compound; case; functional; shortest interfacial N-Cu bond, adsorbate N to substrate Cu [Å]; maximum change in C–N bond length upon adsorption [Å]; maximum change in C–H bond length upon adsorption [Å]
NMe2Pr adsorbed on bare Cu(111); coverage 1.14 per nm², intact; r²SCAN+rVV10; 2.23; 0.028; 0.013